Simulation summary

[DFT-HSE06] La occupying the Si site at the SiO2/Si(001) boundary, graded model, 1.69×10¹⁴ cm⁻² (remark: a nearly equal site gives another shift; includes band bending; a lone dopant may differ; an idealized interface; this method failed its lab check): upward shift of the SiO2 band edges relative to silicon caused by the dopant = -1.22 eV
[DFT-HSE06] As_Si substitutional defect at the Si(001)-SiO2 interface, abrupt-interface model, 1.69×10¹⁴ cm⁻² (remark: includes band bending; an idealized interface; this method failed its lab check): upward shift of the SiO2 band edges relative to silicon caused by the dopant = -0.80 eV